DFT results

PET-OMat-S (machine-learned potential) gives cubic lanthanum scandium oxide a wavenumber of the lowest-lying optical phonon at the Brillouin zone centre (negative if imaginary) of -159.6 cm^-1.